Computed values

Crystal; Space group; Case; Functional; Remark; ¹³⁹La Fermi contact hyperfine coupling [MHz]; ¹³⁹La dipolar hyperfine term A_dip (A∥ = A_iso + 2A_dip) [MHz]
hexagonal La2O3; P-3m1; Ge on La's site next to a vacancy of O, charge 0, spin 1/2, on the O site with 4 La at a mean 2.39 Å, about Cs symmetry, nucleus: La with 6 O at 2.36 to 2.56 Å, 3.97 Å from the atom with the most spin, mean of 2 alike; PBEsol on HSE06 geometries; "this charge is never the stable one; the isotropic part lacks core polarization"; 40.9; 5.65
polar orthorhombic HfO2; Pca21; La substitutional on Hf, charge +2, spin 3/2, about C1 symmetry, nucleus: La with 8 O at 2.28 to 2.95 Å, part of the defect, 4.67 Å from the atom with the most spin; DD-PBE0 on HSE06 geometries; "a lower, rearranged state exists; the ground state is unsure; the defect's images may have set the spin's place; the electron may be partly the host's own; the isotropic part lacks core polarization"; 44.5; 13.9